{"compound": "cubic BaMg4Sr", "space_group": "F-43m", "system": "Vac_Mg^{0}, 24-atom cell", "method": "r2SCAN meta-GGA", "mean radial displacement of the defect's first coordination shell (positive outward) [Å]": 0.055, "greatest distance moved by any host atom [Å]": 0.075}